formula	symmetry	system	theory	remark	Seebeck coefficient at 900 K (doping 1e+18 per cm³) [μV/K]	Seebeck coefficient at 900 K (doping 1e+19 per cm³) [μV/K]	Seebeck coefficient at 900 K (doping 1e+20 per cm³) [μV/K]	Seebeck coefficient at 900 K (doping 1e+21 per cm³) [μV/K]
Sr3P4	Fdd2	electrons	r2SCAN + spin-orbit coupling	The undoped crystal's own electrons and holes change the coefficient by 10 μV/K or more up to 10¹⁸ per cm³ at 900 K, and the second set's often at heavier doping and lower temperature too. Those values hang on the gap, and on giving electrons and holes the same relaxation time. r2SCAN usually makes a gap too narrow. HSE06 gives these bands a gap of 1.49 eV	-602	-493	-300	-120